{"formula": "lutetium lanthanum yttrium boride Lu2LaYB16", "sg": "Pm", "xc": "PBE", "remark": "doubtful: it includes the strain energy of another functional's geometry", "mixing enthalpy with respect to Pmc21 LuLaB8 and Pmc21 LuYB8 [meV per atom]": 2.030}